DFT results

Calculations on InGa₂AlO₆ (space group R3, no. 146) with PBE+D3(BJ) yield a calculated smallest direct gap of 3.124 eV. Calculations on SnGe3O8 (space group C2/m) (-1% uniaxial strain along [001]) with HSE06@PBE yield a calculated smallest direct gap of 3.432 eV.